First-principles data

Janus PtSSe [P3m1] was studied in LDA, where its average Fermi velocity equals 4.220 10⁵ m/s.
Within PBE, WC-type VN [#187] is found to have an average Fermi velocity of 2.400 10⁵ m/s.
Co₂PBr [#187] was studied in PBE, where its average Fermi velocity equals 2.070 10⁵ m/s.
Within rev-vdW-DF2, the copper lead oxide CuPbO₂ [#99] is found to have an average Fermi velocity of 4.686 10⁵ m/s.